Calculated properties

freestanding MoSe2 monolayer with adsorbed HBr, coverage 0.66 per nm², intact / r2SCAN+rVV10 / d_min(H···Se) for Br-H···Se hydrogen bonds donated by the adsorbate 2.53 Å / largest change in d(Br–H) from the free to the adsorbed molecule 0.013 Å